Calculated properties

compound; symmetry; case; theory; result
Ti2CF2; P-3m1; sheet, 2 layers; rVV10; electronic density of states near the Fermi level (within about 0.2 eV) 0.387 states/eV per atom
(110) tetragonal BeCN2 surface; I-42d, tetragonal; film 5.4 angstroms in thickness; r2SCAN; ionisation energy 6.8 eV
(100) tetragonal ZrHfN2O surface; I4mm, tetragonal; film 6.0 angstroms in thickness; PBEsol; electron affinity χ 2.4 eV
rhombohedral Ni4SrO8; R-3m, rhombohedral; -; PBEsol+DMFT; "largest local d moment surviving at long times in the paramagnet 1.678 Bohr magnetons; max. d-shell μ_inst 1.774 Bohr magnetons"